crystal	space group	case	functional	remark	result
TiRu	#221	Zn diffusing by the vacancy mechanism, on Ru's site, paired with a vacancy of Ru	PBEsol on r2SCAN geometries	not checked against measurements	solute-vacancy binding energy (positive if they attract) 0.04 eV
silicon	-	O–Te complex (O(i)–Te(Si)), net spin 0 μB at charge +2 and 1 μB at charge +1	HSE06	from an extrapolated curve; such barriers missed their lab check, and real ones can be far lower	classical capture barrier from the configuration-coordinate curves (electron capture at charge +2) 1.19 eV